Relaxed structures from a DFT study of these cases:
- HfCl4 adsorbed on a full inhibitor layer of phenol (bound by phenol → C6H5O* + H*; 1.7 per nm²) on amorphous Si3N4 with 4.3 NH2 and 4.3 NH per nm²
- the reaction N-H* + HfCl4 → N-HfCl3* + HCl at a full inhibitor layer of phenol (bound by phenol → C6H5O* + H*; 1.7 per nm²) on amorphous Si3N4 with 4.3 NH2 and 4.3 NH per nm²
- the reaction [C6H5O]* + HfCl4 → Cl* + [C6H5O]HfCl3 at a full inhibitor layer of phenol (bound by phenol → C6H5O* + H*; 1.7 per nm²) on amorphous Si3N4 with 4.3 NH2 and 4.3 NH per nm²
- HfCl4 adsorbed on a full inhibitor layer of phenol (bound by phenol → C6H5O* + H*; 1.7 per nm²), less one molecule per cell, on amorphous Si3N4 with 4.3 NH2 and 4.3 NH per nm²
- the reaction N-H* + HfCl4 → N-HfCl3* + HCl at a full inhibitor layer of phenol (bound by phenol → C6H5O* + H*; 1.7 per nm²), less one molecule per cell, on amorphous Si3N4 with 4.3 NH2 and 4.3 NH per nm²
- the reaction [C6H5O]* + HfCl4 → Cl* + [C6H5O]HfCl3 at a full inhibitor layer of phenol (bound by phenol → C6H5O* + H*; 1.7 per nm²), less one molecule per cell, on amorphous Si3N4 with 4.3 NH2 and 4.3 NH per nm²

They can include metastable forms and reference structures, such as a clean host or a free molecule. Learned potentials proposed many of the starting structures, and made any amorphous part.

A slab (C6ClH35N46OSi31), relaxed in r2SCAN+rVV10 with the first 39 atoms held:
120
Lattice="10.7284 0 0 0.5929 10.8538 0 0 0 27.5" pbc="T T F"
H 2.188 4.547 6
H 5.754 2.33 6.18
H 10.494 4.261 6.169
H 3.997 7.335 6.398
H 6.981 8.052 6.417
H 3.483 2.948 6.589
H 6.258 10.457 6.727
H 5.228 4.859 6.786
Si 1.007 4.577 6.898
H 1.956 8.568 7.009
H 10.335 1.802 7.178
N 3.734 6.919 7.282
Si 5.192 1.868 7.478
N 3.711 2.662 7.536
N 8.811 6.255 7.483
H 2.967 10.382 7.474
N 5.474 0.144 7.553
H 8.732 0.884 7.605
H 11.187 8.916 7.608
N 0.959 6.191 7.706
Si 7.428 7.49 7.714
N 8.138 0.096 7.828
Si 4.791 5.75 7.882
Si 2.231 7.385 7.867
N 10.335 8.554 8.019
N 1.193 3.546 8.275
Si 10.277 6.88 8.401
N 3.258 10.443 8.433
Si 10.619 2.415 8.501
N 6.178 6.616 8.522
Si 6.697 0.455 8.707
N 6.376 2.136 8.839
Si 2.889 3.427 8.774
Si 9.291 9.658 8.783
Si 8.696 4.95 8.914
N 7.897 8.588 8.904
N 9.094 3.269 8.985
N 3.942 4.813 9.137
N 2.371 7.853 9.543
N 0.523 1.156 9.533
Si 2.236 0.784 9.614
Si 3.477 9.244 9.617
Si 7.533 3.029 9.794
N 9.796 5.958 9.784
N 7.259 4.733 9.864
N 3.061 2.238 10.014
N 4.949 8.586 10.023
Si 6.612 8.911 10.034
Si 6.432 6.191 10.218
N 7.004 10.537 10.342
N 9.511 10.689 10.282
Si 10.433 0.331 10.82
Si 3.956 4.999 10.848
N 3.337 10.52 10.814
Si 1.989 6.994 11.096
N 6.998 7.606 11.124
N 2.334 5.266 11.301
N 5.035 6.205 11.263
N 0.842 9.65 11.255
N 8.062 2.575 11.375
Si 10.06 5.747 11.441
H 1.836 9.637 11.418
Si 8.323 10.44 11.497
N 4.624 3.664 11.63
Si 4.704 7.862 11.633
Si 3.598 2.352 11.678
N 0.414 7.042 11.717
N 10.582 4.141 11.838
H 7.306 2.681 12.045
N 3.002 7.892 12.193
N 10.473 1.31 12.259
Si 9.553 2.795 12.268
Si 10.689 8.605 12.28
N 9.005 8.94 12.275
Si 4.143 10.54 12.335
N 4.475 1.101 12.446
H 5.214 3.827 12.439
Si 1.48 4.198 12.443
N 8.735 6.061 12.483
Si 7.973 7.582 12.526
N 2.161 2.59 12.64
N 5.129 9.183 12.657
N 7.218 0.358 12.951
Si 1.194 1.226 13.291
H 8.634 5.455 13.285
H 5.786 9.127 13.428
N 2.757 10.591 13.389
Si 5.804 1.145 13.519
Si 2.449 8.866 13.588
H 8.329 10.82 13.73
N 0.756 8.63 13.83
N 9.081 3.12 13.918
N 6.148 2.755 13.989
N 7.158 7.769 14.029
H 7.121 3.032 14.131
N 1.399 4.834 14.053
H 1.11 5.806 14.134
H 9.709 3.788 14.357
H 6.531 7.064 14.388
H 9.063 2.293 14.504
H 11.13 9.262 14.54
H 2.227 4.706 14.621
H 5.546 3.204 14.664
H 7.646 8.228 14.783
O 5.428 0.215 14.856
N 0.69 1.42 14.924
H 3.599 2.163 15.07
H 0.448 2.352 15.232
Cl 3.409 8.209 15.305
H 1.359 1.03 15.576
C 4.769 0.597 15.98
C 3.853 1.649 15.993
H 6.312 9.913 17.119
C 3.225 2.003 17.183
H 2.519 2.827 17.185
C 5.614 10.741 17.153
C 4.38 0.241 18.33
C 3.485 1.307 18.356
H 5.175 10.535 19.236
H 2.991 1.586 19.279

A molecule (C6Cl3H5HfO), relaxed in r2SCAN+rVV10:
16
C6Cl3H5HfO
O -1.033 0.949 -0.261
C -0.036 0.059 -0.022
C 0.077 -0.519 1.238
C 1.099 -1.429 1.473
C 1.996 -1.759 0.464
C 1.869 -1.172 -0.79
C 0.854 -0.26 -1.041
H -0.632 -0.251 2.012
H 1.191 -1.883 2.452
H 2.791 -2.469 0.654
H 2.565 -1.424 -1.58
H 0.739 0.205 -2.012
Hf -2.455 2.139 -0.559
Cl -1.654 4.304 -0.358
Cl -3.276 1.782 -2.698
Cl -4.095 1.729 1.027

A slab (C6Cl4H34HfN46OSi31), relaxed in r2SCAN+rVV10 with the first 39 atoms held:
123
Lattice="10.7284 0 0 0.5929 10.8538 0 0 0 27.5" pbc="T T F"
H 2.188 4.547 6
H 5.754 2.33 6.18
H 10.494 4.261 6.169
H 3.997 7.335 6.398
H 6.981 8.052 6.417
H 3.483 2.948 6.589
H 6.258 10.457 6.727
H 5.228 4.859 6.786
Si 1.007 4.577 6.898
H 1.956 8.568 7.009
H 10.335 1.802 7.178
N 3.734 6.919 7.282
Si 5.192 1.868 7.478
N 3.711 2.662 7.536
N 8.811 6.255 7.483
H 2.967 10.382 7.474
N 5.474 0.144 7.553
H 8.732 0.884 7.605
H 11.187 8.916 7.608
N 0.959 6.191 7.706
Si 7.428 7.49 7.714
N 8.138 0.096 7.828
Si 4.791 5.75 7.882
Si 2.231 7.385 7.867
N 10.335 8.554 8.019
N 1.193 3.546 8.275
Si 10.277 6.88 8.401
N 3.258 10.443 8.433
Si 10.619 2.415 8.501
N 6.178 6.616 8.522
Si 6.697 0.455 8.707
N 6.376 2.136 8.839
Si 2.889 3.427 8.774
Si 9.291 9.658 8.783
Si 8.696 4.95 8.914
N 7.897 8.588 8.904
N 9.094 3.269 8.985
N 3.942 4.813 9.137
N 2.371 7.853 9.543
Si 2.232 0.785 9.616
N 0.516 1.132 9.566
Si 3.47 9.257 9.635
Si 7.533 3.031 9.785
N 9.809 5.939 9.791
N 7.256 4.732 9.864
N 3.073 2.237 9.994
N 4.958 8.628 10.045
Si 6.629 8.907 10.046
Si 6.424 6.196 10.217
N 7.046 10.54 10.34
N 9.594 10.562 10.333
Si 3.948 5.059 10.832
N 3.333 10.534 10.822
Si 10.501 0.25 10.91
Si 1.938 7.065 11.096
N 7.047 7.576 11.078
N 8.091 2.539 11.337
N 2.315 5.338 11.265
N 5.015 6.261 11.258
Si 10.01 5.757 11.463
Si 8.33 10.426 11.523
Si 3.656 2.398 11.624
N 4.641 3.731 11.592
Si 4.661 7.909 11.645
N 0.898 9.646 11.619
N 11.081 7.052 11.756
H 7.339 2.62 12.015
N 10.573 4.175 11.954
N 2.979 7.962 12.176
N 10.534 1.345 12.286
Si 9.545 2.782 12.285
Si 4.203 10.605 12.313
N 4.533 1.154 12.374
H 5.235 3.865 12.409
Si 1.512 4.25 12.367
Si 10.537 8.569 12.413
N 8.877 8.921 12.364
N 8.668 6.021 12.498
N 2.219 2.689 12.565
Si 7.869 7.53 12.562
N 5.195 9.232 12.632
Si 2.022 9.305 12.893
N 7.26 0.413 12.96
Si 1.278 1.4 13.246
H 8.799 5.568 13.396
N 2.809 10.765 13.38
Si 5.825 1.213 13.494
H 5.428 9.059 13.602
H 8.29 10.789 13.744
N 6.116 2.841 13.91
N 8.961 2.954 13.89
N 0.726 8.766 13.889
H 7.078 3.151 14.045
N 1.743 4.983 13.996
H 1.284 5.896 14.016
H 2.742 5.194 14.063
N 7.029 7.533 14.055
H 8.743 2.093 14.372
H 9.335 3.649 14.524
H 6.903 6.658 14.542
H 5.476 3.251 14.581
H 0.744 8.167 14.702
H 7.191 8.273 14.724
O 5.257 0.332 14.783
N 0.882 1.939 14.909
H 10.671 1.656 15.174
H 1.501 1.406 15.523
Cl 9.975 5.297 15.749
H 7.342 1.557 15.921
C 6.548 10.77 15.878
Cl 3.547 3.073 15.951
Hf 1.361 4.076 16.094
H 5.227 9.108 16.162
C 7.062 0.611 16.369
C 6.115 9.614 16.526
Cl 2.297 6.004 17.074
C 7.751 0.125 17.475
C 6.811 9.138 17.63
H 8.602 0.679 17.855
Cl 0.475 2.827 17.893
H 6.467 8.24 18.128
C 7.934 9.809 18.103
H 8.473 9.435 18.963

A slab (C6Cl4H34HfN46OSi31), relaxed in r2SCAN+rVV10 with the first 39 atoms held:
123
Lattice="10.7284 0 0 0.5929 10.8538 0 0 0 27.5" pbc="T T F"
H 2.188 4.547 6
H 5.754 2.33 6.18
H 10.494 4.261 6.169
H 3.997 7.335 6.398
H 6.981 8.052 6.417
H 3.483 2.948 6.589
H 6.258 10.457 6.727
H 5.228 4.859 6.786
Si 1.007 4.577 6.898
H 1.956 8.568 7.009
H 10.335 1.802 7.178
N 3.734 6.919 7.282
Si 5.192 1.868 7.478
N 3.711 2.662 7.536
N 8.811 6.255 7.483
H 2.967 10.382 7.474
N 5.474 0.144 7.553
H 8.732 0.884 7.605
H 11.187 8.916 7.608
N 0.959 6.191 7.706
Si 7.428 7.49 7.714
N 8.138 0.096 7.828
Si 4.791 5.75 7.882
Si 2.231 7.385 7.867
N 10.335 8.554 8.019
N 1.193 3.546 8.275
Si 10.277 6.88 8.401
N 3.258 10.443 8.433
Si 10.619 2.415 8.501
N 6.178 6.616 8.522
Si 6.697 0.455 8.707
N 6.376 2.136 8.839
Si 2.889 3.427 8.774
Si 9.291 9.658 8.783
Si 8.696 4.95 8.914
N 7.897 8.588 8.904
N 9.094 3.269 8.985
N 3.942 4.813 9.137
N 2.371 7.853 9.543
Si 2.23 0.784 9.618
N 0.509 1.127 9.56
Si 3.479 9.248 9.62
Si 7.537 3.03 9.803
N 9.801 5.963 9.789
N 7.263 4.732 9.87
N 3.031 2.255 10.027
N 4.962 8.611 10.03
Si 6.627 8.897 10.034
Si 6.431 6.19 10.217
N 7.033 10.529 10.329
N 9.587 10.547 10.335
Si 3.942 5.046 10.847
N 3.356 10.521 10.799
Si 10.483 0.276 10.901
Si 1.957 7.034 11.097
N 7.042 7.579 11.09
N 8.147 2.541 11.331
N 2.322 5.323 11.321
N 5.024 6.246 11.252
Si 10.026 5.759 11.452
Si 8.313 10.389 11.507
N 4.622 3.725 11.626
Si 4.694 7.895 11.634
N 0.906 9.674 11.611
Si 3.614 2.409 11.668
N 10.593 4.17 11.845
N 11.096 7.069 11.764
H 7.524 2.033 11.948
N 3.004 7.95 12.148
N 10.528 1.344 12.292
Si 9.588 2.819 12.271
Si 4.256 10.601 12.264
N 4.547 1.166 12.354
Si 10.55 8.59 12.374
N 8.891 8.917 12.367
H 5.179 3.879 12.464
Si 1.477 4.263 12.47
N 8.706 6.036 12.507
Si 7.878 7.526 12.577
N 5.229 9.226 12.611
N 2.201 2.677 12.684
Si 2.095 9.296 12.804
N 7.23 0.453 12.877
Si 1.266 1.307 13.27
H 8.602 5.37 13.263
N 2.866 10.733 13.307
Si 5.822 1.22 13.496
H 5.401 9.062 13.597
H 7.829 0.213 13.673
H 7.077 3.196 13.902
N 9.114 3.162 13.91
N 0.792 8.758 13.902
N 6.135 2.826 14.003
N 1.344 4.835 14.091
N 7.048 7.578 14.071
H 0.826 5.684 14.276
H 9.781 3.74 14.412
H 0.979 7.866 14.356
H 8.823 2.39 14.502
H 6.917 6.736 14.609
H 2.162 4.808 14.685
H 7.231 8.362 14.684
O 5.362 0.315 14.807
H 5.76 3.098 14.902
N 0.791 1.197 14.979
H 3.633 2.332 15.018
H 10.812 1.852 15.297
H 1.619 1.35 15.562
Cl 9.252 10.849 15.617
C 4.808 0.793 15.963
C 3.911 1.862 15.958
Hf 0.737 9.884 16.01
Cl 2.999 9.079 16.065
Cl 10.493 7.849 16.759
H 6.45 10.209 17.142
C 5.155 0.179 17.159
C 3.362 2.306 17.158
H 2.664 3.137 17.154
Cl 0.383 0.193 18.041
C 4.595 0.627 18.347
C 3.699 1.69 18.355
H 4.859 0.136 19.275
H 3.26 2.029 19.284

A slab (C6H34N46OSi31), relaxed in r2SCAN+rVV10 with the first 39 atoms held:
118
Lattice="10.7284 0 0 0.5929 10.8538 0 0 0 27.5" pbc="T T F"
H 2.188 4.547 6
H 5.754 2.33 6.18
H 10.494 4.261 6.169
H 3.997 7.335 6.398
H 6.981 8.052 6.417
H 3.483 2.948 6.589
H 6.258 10.457 6.727
H 5.228 4.859 6.786
Si 1.007 4.577 6.898
H 1.956 8.568 7.009
H 10.335 1.802 7.178
N 3.734 6.919 7.282
Si 5.192 1.868 7.478
N 3.711 2.662 7.536
N 8.811 6.255 7.483
H 2.967 10.382 7.474
N 5.474 0.144 7.553
H 8.732 0.884 7.605
H 11.187 8.916 7.608
N 0.959 6.191 7.706
Si 7.428 7.49 7.714
N 8.138 0.096 7.828
Si 4.791 5.75 7.882
Si 2.231 7.385 7.867
N 10.335 8.554 8.019
N 1.193 3.546 8.275
Si 10.277 6.88 8.401
N 3.258 10.443 8.433
Si 10.619 2.415 8.501
N 6.178 6.616 8.522
Si 6.697 0.455 8.707
N 6.376 2.136 8.839
Si 2.889 3.427 8.774
Si 9.291 9.658 8.783
Si 8.696 4.95 8.914
N 7.897 8.588 8.904
N 9.094 3.269 8.985
N 3.942 4.813 9.137
N 2.371 7.853 9.543
Si 2.232 0.786 9.619
N 0.514 1.131 9.566
Si 3.472 9.255 9.63
Si 7.534 3.03 9.788
N 9.807 5.938 9.781
N 7.255 4.729 9.863
N 3.062 2.245 10.008
N 4.96 8.62 10.038
Si 6.63 8.903 10.044
Si 6.428 6.191 10.213
N 7.042 10.537 10.344
N 9.59 10.565 10.336
Si 3.944 5.056 10.837
N 3.345 10.532 10.815
Si 10.495 0.263 10.913
Si 1.945 7.054 11.09
N 7.054 7.571 11.073
N 2.324 5.341 11.29
N 5.024 6.252 11.26
N 8.09 2.549 11.351
Si 10.04 5.74 11.447
Si 8.329 10.42 11.521
Si 3.632 2.403 11.648
N 4.644 3.723 11.595
Si 4.664 7.901 11.634
N 0.9 9.662 11.617
N 11.079 7.068 11.704
N 10.608 4.153 11.876
H 7.338 2.638 12.027
N 2.985 7.957 12.169
N 10.519 1.344 12.296
Si 9.569 2.809 12.261
Si 4.208 10.596 12.305
N 4.534 1.155 12.379
H 5.198 3.905 12.423
Si 1.521 4.285 12.445
Si 10.547 8.564 12.386
N 8.881 8.917 12.369
N 8.702 6.017 12.484
Si 7.888 7.514 12.547
N 2.22 2.684 12.622
N 5.21 9.224 12.619
Si 2.028 9.293 12.874
N 7.257 0.408 12.969
Si 1.268 1.376 13.27
H 8.688 5.421 13.302
N 2.825 10.735 13.37
Si 5.82 1.19 13.494
H 5.435 9.03 13.586
H 8.311 10.783 13.738
N 9.003 3.141 13.887
N 0.736 8.725 13.876
N 6.116 2.783 14.024
N 1.592 5.068 13.979
H 2.137 5.916 14.044
N 7.032 7.513 14.04
H 7.048 3.183 14.121
H 8.764 2.277 14.364
H 9.754 3.55 14.435
H 6.84 6.631 14.49
H 0.809 7.96 14.532
H 5.431 3.238 14.609
H 7.239 8.219 14.731
O 5.187 0.327 14.781
H 1.688 4.495 14.804
N 0.816 1.844 14.878
H 0.1 1.248 15.279
H 1.612 1.805 15.507
H 7.638 0.732 15.788
C 6.363 10.516 15.798
H 4.6 9.344 16.082
C 7.664 10.778 16.237
C 5.612 9.52 16.429
C 8.212 10.025 17.269
C 6.169 8.78 17.461
H 9.225 10.231 17.596
H 5.579 8.006 17.939
C 7.474 9.02 17.881
H 7.908 8.435 18.683

A slab (C6H34N46OSi31), relaxed in r2SCAN+rVV10 with the first 39 atoms held:
118
Lattice="10.7284 0 0 0.5929 10.8538 0 0 0 27.5" pbc="T T F"
H 2.188 4.547 6
H 5.754 2.33 6.18
H 10.494 4.261 6.169
H 3.997 7.335 6.398
H 6.981 8.052 6.417
H 3.483 2.948 6.589
H 6.258 10.457 6.727
H 5.228 4.859 6.786
Si 1.007 4.577 6.898
H 1.956 8.568 7.009
H 10.335 1.802 7.178
N 3.734 6.919 7.282
Si 5.192 1.868 7.478
N 3.711 2.662 7.536
N 8.811 6.255 7.483
H 2.967 10.382 7.474
N 5.474 0.144 7.553
H 8.732 0.884 7.605
H 11.187 8.916 7.608
N 0.959 6.191 7.706
Si 7.428 7.49 7.714
N 8.138 0.096 7.828
Si 4.791 5.75 7.882
Si 2.231 7.385 7.867
N 10.335 8.554 8.019
N 1.193 3.546 8.275
Si 10.277 6.88 8.401
N 3.258 10.443 8.433
Si 10.619 2.415 8.501
N 6.178 6.616 8.522
Si 6.697 0.455 8.707
N 6.376 2.136 8.839
Si 2.889 3.427 8.774
Si 9.291 9.658 8.783
Si 8.696 4.95 8.914
N 7.897 8.588 8.904
N 9.094 3.269 8.985
N 3.942 4.813 9.137
N 2.371 7.853 9.543
Si 2.233 0.786 9.62
N 0.514 1.13 9.567
Si 3.472 9.255 9.629
Si 7.535 3.03 9.787
N 9.807 5.937 9.78
N 7.256 4.73 9.864
N 3.063 2.244 10.008
N 4.959 8.617 10.031
Si 6.628 8.905 10.044
Si 6.428 6.192 10.213
N 7.042 10.539 10.344
N 9.591 10.563 10.336
Si 3.945 5.055 10.837
N 3.347 10.532 10.817
Si 10.495 0.263 10.914
Si 1.945 7.054 11.089
N 7.05 7.573 11.076
N 2.326 5.341 11.291
N 5.026 6.251 11.263
N 8.089 2.547 11.35
Si 10.041 5.739 11.446
Si 8.329 10.42 11.521
Si 3.632 2.403 11.648
N 4.645 3.722 11.594
Si 4.665 7.902 11.63
N 0.902 9.663 11.619
N 11.079 7.068 11.702
N 10.608 4.152 11.876
H 7.338 2.637 12.027
N 2.987 7.957 12.167
N 10.519 1.344 12.297
Si 9.569 2.808 12.261
Si 4.209 10.596 12.309
N 4.534 1.156 12.382
H 5.199 3.902 12.424
Si 1.522 4.285 12.445
Si 10.551 8.563 12.386
N 8.885 8.917 12.373
N 8.705 6.019 12.484
Si 7.892 7.515 12.545
N 2.22 2.684 12.622
N 5.209 9.225 12.612
Si 2.031 9.293 12.875
N 7.256 0.407 12.97
Si 1.268 1.377 13.27
H 8.679 5.42 13.299
N 2.824 10.736 13.372
Si 5.82 1.193 13.496
H 5.508 9.035 13.56
H 8.305 10.776 13.739
N 9.001 3.138 13.886
N 0.74 8.72 13.877
N 6.118 2.789 14.021
N 1.591 5.073 13.978
H 2.152 5.91 14.044
N 7.033 7.538 14.038
H 7.05 3.185 14.12
H 8.76 2.272 14.358
H 9.753 3.542 14.437
H 6.72 6.666 14.438
H 0.818 7.944 14.521
H 5.436 3.239 14.613
O 5.19 0.335 14.787
H 1.665 4.503 14.808
H 7.342 8.165 14.766
N 0.818 1.851 14.878
H 0.11 1.249 15.286
H 1.617 1.82 15.503
H 7.655 0.682 15.781
C 6.362 10.496 15.788
H 4.583 9.348 16.065
C 7.672 10.727 16.217
C 5.602 9.5 16.405
C 8.222 9.938 17.221
C 6.158 8.727 17.413
H 9.244 10.118 17.537
C 7.475 8.931 17.819
H 5.562 7.95 17.879
H 7.91 8.316 18.598

A slab (C6Cl3H33HfN46OSi31), relaxed in r2SCAN+rVV10 with the first 39 atoms held:
121
Lattice="10.7284 0 0 0.5929 10.8538 0 0 0 27.5" pbc="T T F"
H 2.188 4.547 6
H 5.754 2.33 6.18
H 10.494 4.261 6.169
H 3.997 7.335 6.398
H 6.981 8.052 6.417
H 3.483 2.948 6.589
H 6.258 10.457 6.727
H 5.228 4.859 6.786
Si 1.007 4.577 6.898
H 1.956 8.568 7.009
H 10.335 1.802 7.178
N 3.734 6.919 7.282
Si 5.192 1.868 7.478
N 3.711 2.662 7.536
N 8.811 6.255 7.483
H 2.967 10.382 7.474
N 5.474 0.144 7.553
H 8.732 0.884 7.605
H 11.187 8.916 7.608
N 0.959 6.191 7.706
Si 7.428 7.49 7.714
N 8.138 0.096 7.828
Si 4.791 5.75 7.882
Si 2.231 7.385 7.867
N 10.335 8.554 8.019
N 1.193 3.546 8.275
Si 10.277 6.88 8.401
N 3.258 10.443 8.433
Si 10.619 2.415 8.501
N 6.178 6.616 8.522
Si 6.697 0.455 8.707
N 6.376 2.136 8.839
Si 2.889 3.427 8.774
Si 9.291 9.658 8.783
Si 8.696 4.95 8.914
N 7.897 8.588 8.904
N 9.094 3.269 8.985
N 3.942 4.813 9.137
N 2.371 7.853 9.543
Si 2.244 0.788 9.618
N 0.523 1.133 9.568
Si 3.48 9.252 9.633
Si 7.528 3.03 9.785
N 9.783 5.965 9.777
N 7.259 4.728 9.87
N 3.082 2.243 10.001
N 4.971 8.622 10.047
Si 6.641 8.899 10.052
Si 6.428 6.19 10.209
N 7.051 10.536 10.349
N 9.596 10.566 10.334
Si 3.959 5.047 10.846
N 3.36 10.538 10.817
Si 10.506 0.248 10.904
Si 1.968 7.05 11.109
N 7.072 7.554 11.067
N 8.096 2.528 11.338
N 5.029 6.252 11.255
N 2.36 5.336 11.364
Si 10.05 5.747 11.423
Si 8.337 10.417 11.53
Si 3.669 2.397 11.634
N 4.688 3.712 11.582
Si 4.68 7.9 11.645
N 0.913 9.658 11.615
N 10.616 4.125 11.706
N 11.099 7.06 11.701
H 7.371 2.529 12.048
Si 9.609 2.807 12.161
N 3.004 7.97 12.169
N 10.538 1.345 12.291
Si 4.227 10.594 12.306
N 4.558 1.154 12.385
H 5.286 3.915 12.372
Si 1.468 4.254 12.429
Si 10.556 8.558 12.384
N 8.892 8.913 12.353
N 8.744 6.013 12.518
Si 7.897 7.506 12.546
N 2.244 2.678 12.587
N 5.227 9.225 12.63
Si 2.035 9.287 12.881
N 7.27 0.392 12.993
Si 1.305 1.372 13.223
N 2.833 10.739 13.37
Si 5.816 1.138 13.537
H 9.053 5.779 13.462
H 5.399 9.009 13.606
H 8.311 10.74 13.753
N 9.184 3.17 13.85
H 8.425 3.852 13.864
N 0.739 8.73 13.871
N 1.15 4.771 14.033
N 7.016 7.489 14.011
N 6.101 2.763 14.072
H 8.805 2.34 14.303
H 5.245 3.208 14.393
H 1.904 5.3 14.469
H 7.008 6.624 14.533
H 0.789 8.001 14.569
H 7.172 8.248 14.662
O 5.182 0.3 14.811
N 0.855 1.822 14.884
H 6.747 2.823 14.856
H 0.223 1.133 15.291
H 1.699 1.772 15.457
Hf 10.708 3.914 15.519
C 6.231 10.282 15.749
H 7.651 0.203 15.868
Cl 9.32 5.833 15.929
H 4.293 9.397 15.921
C 7.551 10.29 16.198
C 5.321 9.361 16.265
Cl 9.177 2.393 16.788
C 7.965 9.34 17.127
Cl 1.651 4.085 17.184
C 5.746 8.423 17.196
H 8.992 9.349 17.469
H 5.036 7.705 17.59
C 7.071 8.397 17.619
H 7.402 7.655 18.333

A slab (C6H34N46OSi31), relaxed in r2SCAN+rVV10 with the first 39 atoms held:
118
Lattice="10.7284 0 0 0.5929 10.8538 0 0 0 27.5" pbc="T T F"
H 2.188 4.547 6
H 5.754 2.33 6.18
H 10.494 4.261 6.169
H 3.997 7.335 6.398
H 6.981 8.052 6.417
H 3.483 2.948 6.589
H 6.258 10.457 6.727
H 5.228 4.859 6.786
Si 1.007 4.577 6.898
H 1.956 8.568 7.009
H 10.335 1.802 7.178
N 3.734 6.919 7.282
Si 5.192 1.868 7.478
N 3.711 2.662 7.536
N 8.811 6.255 7.483
H 2.967 10.382 7.474
N 5.474 0.144 7.553
H 8.732 0.884 7.605
H 11.187 8.916 7.608
N 0.959 6.191 7.706
Si 7.428 7.49 7.714
N 8.138 0.096 7.828
Si 4.791 5.75 7.882
Si 2.231 7.385 7.867
N 10.335 8.554 8.019
N 1.193 3.546 8.275
Si 10.277 6.88 8.401
N 3.258 10.443 8.433
Si 10.619 2.415 8.501
N 6.178 6.616 8.522
Si 6.697 0.455 8.707
N 6.376 2.136 8.839
Si 2.889 3.427 8.774
Si 9.291 9.658 8.783
Si 8.696 4.95 8.914
N 7.897 8.588 8.904
N 9.094 3.269 8.985
N 3.942 4.813 9.137
N 2.371 7.853 9.543
Si 2.234 0.789 9.616
N 0.516 1.132 9.565
Si 3.471 9.254 9.631
Si 7.533 3.031 9.789
N 9.806 5.941 9.786
N 7.256 4.731 9.863
N 3.068 2.242 10.007
N 4.959 8.624 10.045
Si 6.629 8.904 10.044
Si 6.425 6.192 10.214
N 7.043 10.538 10.343
N 9.593 10.57 10.33
Si 3.942 5.054 10.837
N 3.342 10.534 10.814
Si 10.498 0.263 10.91
Si 1.946 7.049 11.091
N 7.049 7.572 11.076
N 2.319 5.336 11.28
N 5.021 6.252 11.258
N 8.084 2.553 11.354
Si 10.035 5.738 11.453
Si 8.334 10.424 11.513
Si 3.639 2.4 11.649
N 4.648 3.72 11.588
Si 4.663 7.899 11.64
N 0.899 9.655 11.607
N 11.083 7.058 11.727
N 10.602 4.154 11.89
H 7.332 2.652 12.03
N 2.984 7.961 12.163
N 10.519 1.341 12.293
Si 9.563 2.805 12.266
Si 4.207 10.595 12.298
N 4.534 1.149 12.397
H 5.203 3.904 12.415
Si 1.529 4.278 12.444
Si 10.544 8.566 12.383
N 8.881 8.916 12.356
N 8.701 6.024 12.498
Si 7.883 7.519 12.55
N 2.221 2.678 12.613
N 5.207 9.225 12.627
Si 2.029 9.295 12.864
N 7.274 0.411 12.96
Si 1.267 1.38 13.267
H 8.641 5.388 13.284
N 2.823 10.735 13.364
Si 5.835 1.174 13.502
H 5.388 9.053 13.607
H 8.298 10.769 13.734
N 8.987 3.117 13.893
N 0.729 8.755 13.873
N 6.075 2.789 13.998
N 1.739 5.008 13.984
N 7.044 7.539 14.05
H 1.571 5.999 14.075
H 6.995 3.174 14.193
H 8.703 2.242 14.326
H 5.345 3.253 14.52
H 9.762 3.448 14.461
H 6.911 6.688 14.571
H 0.787 8.061 14.603
H 7.124 8.336 14.662
O 5.428 0.222 14.823
H 1.45 4.496 14.805
N 0.821 1.865 14.871
H 0.137 1.257 15.306
H 1.625 1.9 15.49
H 3.636 10.596 15.721
C 4.955 0.643 16.033
C 3.662 0.294 16.418
H 6.78 1.617 16.596
C 5.772 1.363 16.903
C 3.192 0.678 17.669
H 2.188 0.399 17.967
C 5.289 1.743 18.149
C 3.998 1.406 18.538
H 5.93 2.303 18.82
H 3.627 1.701 19.511
